{"compound": "Cs5Li3Al6TiF30", "space_group": "Cm, #8", "method": "GW (G₀W₀@r2SCAN)", "calculated E_g [eV]": 6.39}
{"compound": "Nb3P4", "space_group": "C2/m, #12", "method": "r2SCAN+rVV10", "calculated E_g [eV]": 0.00}
{"compound": "TaSiO4", "space_group": "Pmma, #51", "method": "DFT-r2SCAN", "calculated E_g [eV]": 0.00}
{"compound": "Zn4HfN4", "space_group": "C2/m, #12", "method": "DFT-r2SCAN", "calculated E_g [eV]": 1.14}
{"compound": "CaAl2TaS6", "space_group": "P-1, #2", "method": "DFT-r2SCAN", "calculated E_g [eV]": 0.00}
{"compound": "CuAuCrO5", "space_group": "P-1, #2", "method": "r2SCAN+U", "calculated E_g [eV]": 0.50}
{"compound": "ZrNbO4", "space_group": "C2/m, #12", "method": "DFT-HSE06", "calculated E_g [eV]": 1.40}
{"compound": "BiPO4", "space_group": "P213", "method": "DFT-HSE06", "calculated E_g [eV]": 6.13, "expt.": "BiPO4 (phase not stated): band gap = 4.2 eV (approximate value)"}
{"compound": "CoBe3O", "space_group": "P-4m2, #115", "method": "DFT-r2SCAN", "calculated E_g [eV]": 0.00}
{"compound": "Ca2Ru3O8", "space_group": "C2/m, #12", "method": "DFT-HSE06", "calculated E_g [eV]": 1.77}
{"compound": "LaCuSiTe4", "space_group": "P-1, #2", "system": "non-spin-polarized", "method": "r2SCAN+rVV10", "calculated E_g [eV]": 0.00}
{"compound": "Ir2SiO7", "space_group": "P2, #3", "method": "r2SCAN+rVV10", "calculated E_g [eV]": 0.00}
{"compound": "Ti2VAl", "space_group": "Fm-3m", "system": "no spin", "method": "DFT-r2SCAN", "calculated E_g [eV]": 0.00}
{"compound": "SnC2", "space_group": "P-3m1, #164", "system": "non-spin-polarized", "method": "DFT-r2SCAN", "calculated E_g [eV]": 0.00}
{"compound": "Cs6LiTl5Sn7", "space_group": "Cm, #8", "method": "DFT-HSE06", "calculated E_g [eV]": 1.17}
{"compound": "CoNi2Ge2", "space_group": "Pbcm, #57", "method": "DFT-r2SCAN", "calculated E_g [eV]": 0.00}